Simulation summary

formula; system; functional; remark; stable charge across the gap of bixbyite In2O3 [e]
hafnium in place of indium plus added hydrogen close to where amorphous Al2O3 meets the (001) surface of bixbyite-phase In2O3; 3.7 Å inside the bixbyite In2O3 layer, measured from interface 1; r2SCAN; "one site in one model; shallow levels aren't counted"; 2